First-principles data

r²SCAN+rVV10 gives polar Pca2₁ Hf0.5Zr0.5O2 with cation-site fractions of 12.5% Y and 12.5% Ta (σ = 0, Hf12Zr12Y4Ta4O64 SQS (one configuration), lowest path found for P reversal of 32 f.u., no constraint on the path) a cell volume per cation at the saddle point of 34.17 Å^3 and a theoretical E_g (at the transition state) of 4.35 eV. rev-vdW-DF2 gives a layer of adsorbed CH3C(NCH3)2 on the Co/Si-terminated CoSi(100) slab (1.56 nm² cell, Me-amd: N,N'-dimethylacetamidinate) (remark: not checked against measurements) an adsorbate formation energy, averaged over all adsorbates at 0.6/nm², with respect to CH4(g), NH3(g) and H2(g) of 2.39 eV, an adsorbate formation energy, averaged over all adsorbates at 1.3/nm², with respect to CH4(g), NH3(g) and H2(g) of 2.41 eV, an adsorbate formation energy, averaged over all adsorbates at 1.9/nm², with respect to CH4(g), NH3(g) and H2(g) of 2.44 eV, an adsorbate formation energy, averaged over all adsorbates at 2.6/nm², with respect to CH4(g), NH3(g) and H2(g) of 2.46 eV, an adsorbate formation energy, averaged over all adsorbates at 3.2/nm², with respect to CH4(g), NH3(g) and H2(g) of 2.73 eV and an adsorbate formation energy, averaged over all adsorbates at 3.8/nm², with respect to CH4(g), NH3(g) and H2(g) of 2.88 eV. LC-ωPBE-D3(BJ)/SMD//B3LYP-D4 gives the Si-O bond-breaking reaction between H2O and Si(CH3)3-OCH2CH3 in liquid water (direct reaction in pure water with 3 more waters included explicitly, no intermediate adduct) (remark: this method missed its lab check) a Gibbs energy change ΔG for forming the prereaction complex from the separated reactants at 25 °C of 20.4 kJ mol⁻¹, a Gibbs free energy of the transition state (Si–O formation, Si–O cleavage and 4 H transfers) relative to the separated reactants at 25 °C of 144.9 kJ mol⁻¹ and a Gibbs free energy of the product complex relative to the separated reactants at 25 °C of 13.2 kJ mol⁻¹. harmonic transition-state theory on optB88-vdW//rev-vdW-DF2 gives the reaction Al(CH3)Br* → Al(CH3)* + Br* on Mo(110) (remark: the same calculation in rev-vdW-DF2 missed its lab check on barriers) a log10 k_b (s⁻¹ per site, unit coverages) at 300 °C of 9.5. PBE0-D3(BJ)/SMD//B3LYP-D4 gives the aqueous cleavage of the In-P bond of In(OH)2(H2O)-PH2 (a cluster model of InP) by water (1 further explicit water, in pure water, hydrolysis) (remark: this method missed its lab check; the change with temperature is unreliable; the metal has fewer neighbors than in many solids, so may react far more easily than its film; the metal may hold too few waters; ωB97M-V's barriers on metals are below measured ones) a log10 of the reaction rate per bond in 1/s from the Eyring equation for pure water at 80 °C of -0.1 and a log10 of the reaction rate per bond in 1/s from the Eyring equation for pure water at 160 °C of 0.9. r²SCAN ΔSCF on r²SCAN+rVV10 geometries predicts that a C atom (bonded to 3 H and O; one of 3 alike) of intact adsorbed Si(nPr)(OMe)3 on dehydrated amorphous SiO2 with strained, exposed Si sites and 1.4 free OH/nm² (coverage 0.69 × 10¹⁴ cm⁻²) (remark: not checked against measurements; one small patch, and a learned potential made the glass; the surface is metastable, as it has a lower form) has a core-level C 1s binding-energy shift (relative to C bonded to 3 H and O in gaseous Si(nPr)(OMe)3) of 0.56 eV, an initial-state part of the C 1s shift (relative to C bonded to 3 H and O in gaseous Si(nPr)(OMe)3) of 1.32 eV and a final-state (screening) part of the C 1s shift (relative to C bonded to 3 H and O in gaseous Si(nPr)(OMe)3) of -0.76 eV. scalar-relativistic MP2 predicts that an isolated pair of neutral Sc and Hg atoms (lowest electronic state found, relative to the separate atoms) (remark: not checked against measurements) has an interatomic potential at 1.8 Å of 8.339 eV, an interatomic potential at 2 Å of 4.213 eV, an interatomic potential at 2.2 Å of 2.144 eV, an interatomic potential at 2.4 Å of 1.023 eV, an interatomic potential at 2.6 Å of 0.358 eV and an interatomic potential at 2.8 Å of 0.072 eV. r²SCAN molecular dynamics gives the recoil ejection of As from the surface of bare (110)-oriented GaAs surface (kick 25° from the outward normal at a random open azimuth to the As atom, which has 3 As-Ga bonds to the surface and is outermost, 1.35 nm² cell at 0 K, one trajectory after a recoil of 9.215 eV) a kinetic energy of the arsenic atom's motion normal to the surface at 12.41 fs into the trajectory of 6.87 eV, a kinetic energy of the arsenic atom's motion normal to the surface at 24.53 fs into the trajectory of 5.57 eV, a kinetic energy of the arsenic atom's motion normal to the surface at 38.1 fs into the trajectory of 4.14 eV, a kinetic energy of the arsenic atom's motion normal to the surface at 56 fs into the trajectory of 3.06 eV, a kinetic energy of the arsenic atom's motion normal to the surface at 75.51 fs into the trajectory of 2.27 eV and a kinetic energy of the arsenic atom's motion normal to the surface at 96.64 fs into the trajectory of 1.62 eV.